HfO8Si2Zr [I-4, #82], Ga incorporated on the Si sublattice (Ga(Si)) (site 1 of 2), on 1 of 4 sublattice sites by PBEsol => net spin moment of the cell 0.985 μB, largest spin moment on one atom 0.110 μB
zircon-type HfO4Si, In incorporated on the Hf sublattice (In(Hf)), on 1 of 6 sublattice sites by PBE (remark: doubtful) => net spin moment of the cell 0.353 μB, largest spin moment on one atom 0.019 μB